Simulation summary

Formula, Case, Theory, Remark, Result
4H-SiC, "B–O complex (B_Si–Oᵢ), 4H polytype, charge -1, on the Si site with 4 C at 1.89 to 1.90 Å, atom: O with 1 C at 1.42 Å and 1 B at 1.43 Å, part of the defect", PBEsol ΔSCF on r2SCAN geometries, such values missed their lab check, O 1s binding energy minus that of oxygen substituting for carbon in charge state +2 -2.75 eV
MoO₂Br₂* + Zn* -> MoO₂Br* + ZnBr* on Mo (110), -, r2SCAN+rVV10//rev-vdW-DF2, "the same calculation in rev-vdW-DF2 missed its lab check; only an estimate, as no saddle converged", activation energy relative to the separately adsorbed reactants 1.54 eV